Computed values

- monoclinic CsLi3Np2S6 (space group C2/m, #12): r2SCAN+rVV10 m_e* (DOS) 14 m0, conduction-band effective DOS at 300 K 1.3e+21 cm⁻³, energy offset of the next same-spin conduction band 0.02 eV, hole effective mass 2.1 m0, m_h* (DOS) 3.0 m0, effective density of states at the valence band edge at 300 K 1.3e+20 cm⁻³
- monoclinic As2CaO7V (space group P21/c, #14): r2SCAN+U m_e* (DOS) 9.2 m0, conduction-band effective DOS at 300 K 7e+20 cm⁻³, energy offset of the next same-spin conduction band 0.00 eV, hole effective mass 13 m0, m_h* (DOS) 9.1 m0, effective density of states at the valence band edge at 300 K 6.9e+20 cm⁻³
- orthorhombic Au4CdK2S4 (space group Ibam, #72): r2SCAN m_e* (DOS) 0.56 m0, conduction-band effective DOS at 300 K 1e+19 cm⁻³, CB1–CB2 separation 0.30 eV, hole effective mass 1.5 m0, m_h* (DOS) 3.4 m0, effective density of states at the valence band edge at 300 K 1.6e+20 cm⁻³
- monoclinic AgAuC4F12O12S4 (space group C2/c, #15): r2SCAN+rVV10 m_e* (DOS) 19 m0, conduction-band effective DOS at 300 K 2.1e+21 cm⁻³, CB1–CB2 separation 0.00 eV, hole effective mass 9.7 m0, hole eff. mass (in-plane) 6.5 m0, m_h* (DOS) 7.7 m0
- triclinic NiO12P3V2 (space group P-1, #2): r2SCAN+U m_e* (DOS) 6.2 m0, conduction-band effective DOS at 300 K 3.9e+20 cm⁻³, energy offset of the next same-spin conduction band 0.00 eV, separation between the spin-up and spin-down conduction band minima 1.05 eV, hole effective mass 6.2 m0, m_h* (DOS) 4.3 m0
- tetragonal AgCuIn10S16 (space group P-4m2, #115): r2SCAN m_e* (DOS) 0.13 m0, conduction-band effective DOS at 300 K 1.1e+18 cm⁻³, CB1–CB2 separation 1.03 eV, hole effective mass 1.9 m0, m_h* (DOS) 4.6 m0, effective density of states at the valence band edge at 300 K 2.5e+20 cm⁻³
- GaMo4Te8 (space group F-43m): r2SCAN+rVV10 m_e* (DOS) 5.8 m0, conduction-band effective DOS at 300 K 3.5e+20 cm⁻³, energy offset of the next same-spin conduction band 0.60 eV, separation between the spin-up and spin-down conduction band minima 0.60 eV, hole effective mass 3.4 m0, m_h* (DOS) 4.0 m0
- rhombohedral SbScSe3 (space group R3m, #160): r2SCAN+rVV10 m_e* (DOS) 1.4 m0, conduction-band effective DOS at 300 K 4.2e+19 cm⁻³, CB1–CB2 separation 0.40 eV, hole effective mass 0.61 m0, m_h* (DOS) 1.4 m0, effective density of states at the valence band edge at 300 K 4e+19 cm⁻³
- Ca4Se3S (space group P4/mmm): r2SCAN+rVV10 m_e* (DOS) 0.95 m0, conduction-band effective DOS at 300 K 2.3e+19 cm⁻³, CB1–CB2 separation 0.00 eV, hole effective mass 0.75 m0, m_h* (DOS) 1.2 m0, effective density of states at the valence band edge at 300 K 3.5e+19 cm⁻³
- cubic Ag3Se4TiTl (space group P-43m, #215): r2SCAN+rVV10 m_e* (DOS) 2.7 m0, conduction-band effective DOS at 300 K 1.1e+20 cm⁻³, CB1–CB2 separation 0.35 eV, hole effective mass 0.76 m0, m_h* (DOS) 2.2 m0, effective density of states at the valence band edge at 300 K 7.9e+19 cm⁻³
- monoclinic CoLi2Na2O6Te (space group C2, #5): r2SCAN+U m_e* (DOS) 0.55 m0, conduction-band effective DOS at 300 K 1e+19 cm⁻³, energy offset of the next same-spin conduction band 0.99 eV, hole effective mass 6.0 m0, m_h* (DOS) 9.2 m0, effective density of states at the valence band edge at 300 K 6.9e+20 cm⁻³
- monoclinic H6I2N2Sr (space group C2/m, #12): r2SCAN+rVV10 m_e* (DOS) 0.38 m0, conduction-band effective DOS at 300 K 6e+18 cm⁻³, CB1–CB2 separation 0.55 eV, hole effective mass 2.2 m0, m_h* (DOS) 3.7 m0, effective density of states at the valence band edge at 300 K 1.8e+20 cm⁻³
- trigonal AcAs2Cs3O8 (space group P-3m1, #164): r2SCAN m_e* (DOS) 0.41 m0, conduction-band effective DOS at 300 K 6.7e+18 cm⁻³, CB1–CB2 separation 1.33 eV, hole effective mass 7.8 m0, m_h* (DOS) 12 m0, effective density of states at the valence band edge at 300 K 1.1e+21 cm⁻³
- orthorhombic AgK2NaSe2 (space group Ibam, #72): r2SCAN+rVV10 m_e* (DOS) 0.24 m0, conduction-band effective DOS at 300 K 2.9e+18 cm⁻³, CB1–CB2 separation 1.69 eV, hole effective mass 1.5 m0, m_h* (DOS) 2.9 m0, effective density of states at the valence band edge at 300 K 1.2e+20 cm⁻³
- trigonal CsF6PbRb (space group P312, #149): r2SCAN m_e* (DOS) 1.4 m0, conduction-band effective DOS at 300 K 4.1e+19 cm⁻³, CB1–CB2 separation 3.81 eV, hole effective mass 19 m0, m_h* (DOS) 19 m0, effective density of states at the valence band edge at 300 K 2.1e+21 cm⁻³
- Rb2NbBr5Cl (space group I4mm): r2SCAN+rVV10 m_e* (DOS) 2.5 m0, conduction-band effective DOS at 300 K 1e+20 cm⁻³, energy offset of the next same-spin conduction band 0.06 eV, hole effective mass 20 m0, m_h* (DOS) 10 m0, effective density of states at the valence band edge at 300 K 8e+20 cm⁻³
- orthorhombic CaCdK2P2 (space group Ibam, #72): r2SCAN+rVV10 m_e* (DOS) 0.26 m0, conduction-band effective DOS at 300 K 3.3e+18 cm⁻³, CB1–CB2 separation 0.38 eV, hole effective mass 1.3 m0, m_h* (DOS) 2.3 m0, effective density of states at the valence band edge at 300 K 8.8e+19 cm⁻³
- trigonal Ca2CdCl9Cs3 (space group P-3m1, #164): r2SCAN+rVV10 m_e* (DOS) 0.69 m0, conduction-band effective DOS at 300 K 1.4e+19 cm⁻³, CB1–CB2 separation 1.18 eV, hole effective mass 2.4 m0, m_h* (DOS) 8.6 m0, effective density of states at the valence band edge at 300 K 6.4e+20 cm⁻³
- rhombohedral BaC4Ni3O12 (space group R32, #155): r2SCAN+U m_e* (DOS) 5.8 m0, conduction-band effective DOS at 300 K 3.5e+20 cm⁻³, energy offset of the next same-spin conduction band 0.15 eV, hole effective mass 3.2 m0, m_h* (DOS) 3.1 m0, effective density of states at the valence band edge at 300 K 1.4e+20 cm⁻³
- tetragonal Cu2F8NaRb (space group I-4, #82): r2SCAN m_e* (DOS) 14 m0, conduction-band effective DOS at 300 K 1.3e+21 cm⁻³, CB1–CB2 separation 0.07 eV, hole effective mass 16 m0, m_h* (DOS) 20 m0, effective density of states at the valence band edge at 300 K 2.2e+21 cm⁻³
- trigonal O6SrUV (space group P312, #149): r2SCAN+U m_e* (DOS) 4.7 m0, conduction-band effective DOS at 300 K 2.5e+20 cm⁻³, energy offset of the next same-spin conduction band 0.00 eV, separation between the spin-up and spin-down conduction band minima 0.25 eV, hole effective mass 11 m0, m_h* (DOS) 8.2 m0
- monoclinic LaNaSe4Sn2 (space group P2/m, #10): r2SCAN+rVV10 m_e* (DOS) 0.95 m0, conduction-band effective DOS at 300 K 2.3e+19 cm⁻³, CB1–CB2 separation 0.40 eV, hole effective mass 0.58 m0, m_h* (DOS) 0.57 m0, effective density of states at the valence band edge at 300 K 1.1e+19 cm⁻³
- triclinic Br2Cl2CuFe (space group P1, #1): r2SCAN+U+rVV10 m_e* (DOS) 19 m0, conduction-band effective DOS at 300 K 2.1e+21 cm⁻³, energy offset of the next same-spin conduction band 0.10 eV, hole effective mass 8.5 m0, m_h* (DOS) 8.2 m0, effective density of states at the valence band edge at 300 K 5.9e+20 cm⁻³
- triclinic C6H10N20O6 (space group P-1, #2): r2SCAN+rVV10 m_e* (DOS) 12 m0, conduction-band effective DOS at 300 K 1.1e+21 cm⁻³, CB1–CB2 separation 0.06 eV, hole effective mass 11 m0, m_h* (DOS) 9.1 m0, effective density of states at the valence band edge at 300 K 6.8e+20 cm⁻³